formula	symmetry	method	net magnetic moment μ [μ_B/atom]	expt.
Ge3 Pd4 Ti2	No. 38	DFT (PBE)	0.00	-
Br2 Ge1 I4 Pt1	No. 1	rev-vdW-DF2	0.00	-
Cu2 Mg1 Mn3 O8	No. 166	DFT (PBE)	0.00	CuMg0.5Mn1.5O4 (alloy, spinel, Fd-3m): saturation moment per atom 0.399 μB (4.2 K, treated at 900 C in O2, furnace cooled)
Ca1 Ir1 Ni1	No. 91	r2SCAN meta-GGA	0.00	-
zinc-blende CdO	-	r2SCAN+rVV10	0.00	-
As2 Ra2 Zn1	No. 72	r2SCAN+rVV10	0.00	-
Cu2 O3 Sr1	No. 65	HSE06 hybrid DFT	0.00	-
F6 Sn1 Tl2	No. 164	r2SCAN meta-GGA	0.00	-
Ir5 Re4 Zn1	No. 187	DFT (PBE)	0.00	-
Cl4 K1 Tl3	No. 221	r2SCAN+rVV10	0.00	-
Fe1 K3 O2	No. 136	r2SCAN meta-GGA	0.00	-
rock-salt EuS	Fm-3m	DFT (PBE)	3.48	saturation moment per atom 3.45 μB
As2 F7 Na1	No. 44	r2SCAN+rVV10	0.00	-
Br4 Cs2 Zn1	No. 62	HSEsol	0.00	-
AgScS2	R-3m	r2SCANh	0.00	-
F7 Ir1 Rb1	No. 146	r2SCAN meta-GGA	0.33	-